Computed values

low-cristobalite SiO₂(101) carrying 4.9 single (Q³) SiOH groups per 100 Å², reaction Sn-O-H* + ZnEt2 → Sn-O-ZnEt* + C2H6 (next cycle's ligand exchange; following O-H* + SnCl4 → O-SnCl3* + HCl and then O-SnCl3* + H2O → O-SnCl2(OH)* + HCl and then O-SnCl2(OH)* + H2O → O-SnCl(OH)2* + HCl and then O-SnCl(OH)2* + H2O → O-Sn(OH)3* + HCl; the grafted Sn is bonded to one O and one OH of the surface), lateral cell size 1.63 nm² / r2SCAN+rVV10 (remark: this method missed its lab check on barriers; the starting surface has a lower form) / E_act (adsorbed reactants → TS) 0.68 eV / ΔE‡ relative to separated reactants -0.17 eV / ΔE‡_rev (adsorbed products → TS) 1.60 eV / overall ΔE‡ including the desorption step (greatest rise from any state to any that follows it) 0.68 eV
amorphous In2O3, O atom (bonded to 4 In; 2.72 Å from the defect) at interstitial H (charge -1; as a hydroxyl; nearest metals In at 2.4 Å, In at 2.6 Å, In at 2.6 Å, In at 2.9 Å and In at 2.9 Å) / r²SCAN (remark: not checked against measurements; a learned potential made the glass; it may ionize in a larger cell; metals trap two of the electrons, and in HSE06 such forms are almost never as stable as charge +1; includes a lasting rearrangement of the glass; without the cell's charged background, about 0.2 eV higher per unit of positive charge; with the core hole its sign may differ) / initial-state O 1s core-level binding energy shift relative to the O average in the defect-free film 0.29 eV / initial-state O 1s core-level shift (CLS) from the same atom's binding energy in the pristine structure 0.07 eV
gaseous Pd(allyl)(NH2), name: (allyl)(amido)palladium / binary-encounter-Bethe (BEB) theory on G0W0 levels//ωB97X-D3(BJ) (remark: not checked against measurements) / total electron ionization cross section at 70 eV 18.2 Å² / total electron ionization cross section at 100 eV 17.8 Å² / total electron ionization cross section at 200 eV 14.3 Å² / total electron ionization cross section at 500 eV 8.55 Å² / total electron ionization cross section at 1000 eV 5.22 Å²
HfN in Fm-3m, dissolved Sb, rich limits set by the pure elements or spontaneous vacancies, ignoring other compounds / RPBE on r2SCAN geometries (remark: the same calculation in r2SCAN missed its lab check) / activation energy for Hf-vacancy-mediated diffusion at equilibrium under Hf-rich conditions, referenced to the most stable site 4.57 eV / Q (V_N mechanism, equilibrium, Hf-rich, from the most stable site) 2.83 eV / Q (V_Hf mechanism, equilibrium, N-rich, from the most stable site) 3.80 eV / activation energy for N-vacancy-mediated diffusion at equilibrium under N-rich conditions, referenced to the most stable site 5.13 eV
reaction MoCp(CO)2(NO)* → MoCp(CO)(NO)* + CO* on Mo(321) precovered with 10.8 NH per nm², lateral cell area: 1.67 nm² / harmonic transition-state theory on rev-vdW-DF2 (remark: this method missed its lab check on clean surfaces' barriers; the surface itself rearranges; an adsorbed state may be short-lived; it may split as it lands; the saddle has no imaginary mode on a rigid slab; an earlier saddle may be higher; may be too fast, as any rise to the separated fragments isn't counted) / log10 of the forward rate coefficient in s⁻¹ at 200 °C 11.8 / log10 of the forward rate coefficient in s⁻¹ at 300 °C 11.5 / log10 of the forward rate coefficient in s⁻¹ at 400 °C 11.3
In-Zn-O in the amorphous phase (In:Zn at. ratio 5:1), O atom (bonded to 4 In; 3.04 Å from the defect) at an O vacancy holding two H (charge 0; as two H on metals; the missing O was bonded to 2 In and 1 Zn; nearest metals Zn at 1.9 Å, In at 2.2 Å, In at 2.4 Å, Zn at 3.2 Å and In at 3.4 Å) / LAK on r2SCAN geometries (remark: such values missed their lab check; a learned potential made the glass; the structure isn't a minimum in HSE06) / C_Q (e²qQ/h) of ¹⁷O 2.04 MHz
cubic Zn₃MgSe₄ in P-43m, phosphorus-for-zinc substitution (P_Zn), atomically ordered alloy / r²SCAN / net atomic charge of P from Bader analysis, defect charge state +3 0.56 e / net atomic charge of P from Bader analysis, defect charge state +2 0.49 e / net atomic charge of P from Bader analysis, defect charge state +1 0.49 e / net atomic charge of P from Bader analysis, defect charge state 0 0.30 e / net atomic charge of P from Bader analysis, defect charge state -1 0.04 e
β-gallium(III) oxide in C2/m, lithium–carbon defect pair (Liᵢ–C_O), charge -1, on the O site with 4 Ga at 1.87 to 2.07 Å, atom: Ga with 5 O at 1.92 to 2.20 Å, 1 C at 1.97 Å and 1 Li at 2.25 Å, 2.0 Å from the defect / r²SCAN / QTAIM atomic charge of Ga in the ground state 1.77 e / shift in the QTAIM atomic charge of Ga from its value in the defect-free crystal -0.23 e
intermediate of the gas-phase ligand exchange Ni(CH2CHCH2)2 + SiH3N(CH3)2 → Ni(CH2CHCH2)(N(CH3)2) + SiH3CH2CHCH2, singlet spin state, old bonds retained alongside the new / ωB97X-D3(BJ) / S − ΣS(free reactants) at 298 K, 1 bar -197.8 J/(mol K) / Hirshfeld fragment charge (first reactant) 0.24 e
amorphous In-Ga oxide (In:Ga = 1:2), O atom (bonded to 1 In and 3 Ga; 3.03 Å from the defect) at interstitial H (charge +1; as a hydroxyl; nearest metals Ga at 2.5 Å, In at 2.9 Å, In at 2.9 Å, Ga at 3.0 Å and Ga at 3.2 Å) / r²SCAN (remark: not checked against measurements; a learned potential made the glass; the structure isn't a minimum in HSE06; without the cell's charged background, about 0.2 eV higher per unit of positive charge; with the core hole its sign may differ) / initial-state O 1s core-level binding energy shift relative to the O average in the defect-free film 0.10 eV / initial-state O 1s core-level shift (CLS) from the same atom's binding energy in the pristine structure 0.10 eV
aqueous cleavage of the Si-O bond of Si(NH2)(OH)2-OSiH3 (a cluster model of silicon oxynitride) by HO2⁻ (keeping its O-O bond), 3 extra explicit H2O, [etchant] = 1 M, associative pathway / ωB97M-V/SMD//B3LYP-D4 (remark: this method missed its lab check) / Gibbs free energy barrier at 25 °C (largest rise from the reactants or any preceding minimum) 44.8 kJ mol⁻¹ / log10 of the Eyring rate constant per bond (s⁻¹) at 25 °C and 1 M etchant 4.9 / common logarithm of the per-bond second-order rate constant k_2 in L mol⁻¹ s⁻¹ (Eyring theory, 25 °C, infinite dilution) 5.8
substrate-free ZrO₂ film with a thickness of 2 cation layers, cut parallel to the (001) plane of the polar Pca21 crystal, c-axis polarization, 2 H₂O added to each side of the slab, in-plane cell area 27 Å² / LDA on r2SCAN+rVV10 geometries (remark: not checked against measurements; includes the effect of the field from its faces' net charge; it may have no barrier to the lower form; only metastable) / surface excess energy per unit area relative to the parent crystal and gaseous H₂O at 0 K, averaged over both sides -0.477 J m-2 / ΔE vs. bulk m-phase (P21/c) and free H₂O at 0 K -357.3 meV per cation
hydroxylated TiO₂ (anatase) (001), 4.7 terminal OH/nm^2, reaction O-H* + SiH2(NEt2)2 → O-SiH2(NEt2)* + HNEt2 (first ligand exchange), lateral cell area of 1.28 nm² / r2SCAN+rVV10 (remark: the saddle covers only a later part of the step) / QTAIM (Bader) charge of the reacting Si atom at the transition state 2.97 e / QTAIM (Bader) charge of the reacting N atom at the transition state -1.35 e
α-Al2O3 in R-3c, Ga on Al's site next to La on Al's site, in its lowest form at each charge / HSE06 (remark: not checked against measurements) / formation energy change ΔE_form at the VBM for defect charge -2 and a -1.5% hydrostatic change in cell volume 780 meV / formation energy change ΔE_form at the VBM for defect charge -2 and a +1.5% hydrostatic change in cell volume -770 meV / ΔE_form (+2% biaxial strain, (001) plane, q = -2, E_F at VBM) -2458 meV / ΔE_form (-1% strain, uniaxial stress ∥ [100], q = -2, E_F at VBM, most stable orientation) 280 meV / ΔE_form (+1% strain, uniaxial stress ∥ [100], q = -2, E_F at VBM, most stable orientation) -497 meV
wurtzite aluminum nitride, lithium–boron defect pair (Li_Al–B_Al), charge -1, spin 1/2, about C1 symmetry, nucleus: N with 1 B at 1.60 Å and 2 Al at 1.95 to 1.96 Å, with the most spin / HSE06 / isotropic part of the nitrogen-14 hyperfine tensor 27.4 MHz / ¹⁴N dipolar HFCC A_dip (A∥ = A_iso + 2A_dip) 36.9 MHz / quadrupolar coupling constant C_Q for nitrogen-14 4.82 MHz / EFG asymmetry (V_xx − V_yy)/V_zz 0.45 / atomic spin population (Voronoi partitioning) 0.782 electrons / site-projected net spin of s character (PAW sphere) 0.020 electrons
layered hexagonal (held flat) AlN with Sr on 12.5% of the cation sites and Hf on 12.5% of the cation sites, stress-free, one quasi-random Al36Sr6Hf6N48 cell / HSE06 on r2SCAN+rVV10 geometries (remark: not checked against measurements) / ΔE_v relative to wurtzite (anion alignment) -0.38 eV / CBM relative to wurtzite CBM (aligned at the anions) 0.24 eV
hexagonal vanadium disilicide (VSi₂) in P6₂22, boron interstitial (Bᵢ) / RPBE (remark: not checked against measurements) / formation energy relative to the most stable B site in the extreme Si-rich limit, where a native defect has zero formation energy 0.41 eV
alpha-beryllia, hydrogen–vacancy defect pair (Hᵢ–Va_Be), charge -1, atom: Be with 4 O at 1.57 to 1.69 Å, 2.6 Å from the defect / r2SCAN ΔSCF (remark: such values missed their lab check, which had only other elements; functionals differ on Be's initial-state shifts) / initial-state component of the beryllium 1s XPS chemical shift, referenced to the defect-free host -1.00 eV / final-state relaxation contribution to the Be 1s BE shift from the perfect-lattice value 0.00 eV
O-deficient, Ag-doped monoclinic HfO₂ (P21/c), 6.25% of cation sites holding Ag and 4.69% of O sites empty for charge neutrality, fully relaxed, single Hf₃₀Ag₂O₆₁ SQS / r²SCAN / average clamped static dielectric constant 17.1 / lowest eigenvalue of the clamped static dielectric tensor 14.7 / ε_2^S (static, ε_1^S ≤ ε_2^S ≤ ε_3^S, principal values) 17.9 / largest eigenvalue of the static dielectric tensor at fixed strain 18.6
orthorhombic nickel monosilicide (NiSi) in Pnma, zinc atoms randomly occupying silicon lattice sites, c = 3.1/100 per lattice site, or 6% relative to Si sites only / LDA on PBEsol geometries / DOS at E_F 0.25 states/(eV atom)
sinoite (disilicon dinitride oxide), phosphorus–carbon defect pair (P_Si–C_N), charge -1, spin 1/2, about C1 symmetry, nucleus: P with 1 C at 1.71 Å, 1 O at 1.74 Å and 2 N at 1.74 to 1.86 Å, part of the defect and with the most spin / DD-PBE0 on HSE06 geometries (remark: this charge is never the stable one) / atomic spin population (Voronoi partitioning) 0.459 electrons
amorphous mixed oxide of indium, gallium and zinc in the atomic proportions 2:1:3, O atom (bonded to 1 Ga and 3 Zn at 1.94 to 2.05 Å), defect-free quenched configuration #5 / LAK on r2SCAN geometries (remark: such values missed their lab check; a learned potential made the glass) / C_Q (e²qQ/h) of ¹⁷O -2.16 MHz
amorphous mixed oxide of indium, gallium and zinc in the atomic proportions 1:3:6, Zn atom (bonded to 4 O; 3.50 Å from the defect) at an O vacancy (charge +2; the missing O was bonded to 4 Zn; nearest metals Zn at 2.1 Å, Zn at 2.6 Å, Zn at 2.8 Å, Zn at 2.9 Å and Ga at 3.5 Å) / HSE06 on r2SCAN geometries (remark: such values missed their lab check; a learned potential made the glass; the sign means little, as η is near 1) / ⁶⁷Zn quadrupole coupling constant (C_Q) -14.3 MHz
monoclinic hafnia, tin–tin defect pair (Sn_Hf–Sn_Hf), charge -1, spin 1/2, about C1 symmetry, nucleus: Sn with 6 O at 2.06 to 2.43 Å, part of the defect and with the most spin / DD-PBE0 on HSE06 geometries (remark: this charge is never the stable one) / atomic spin population (Voronoi partitioning) 0.400 electrons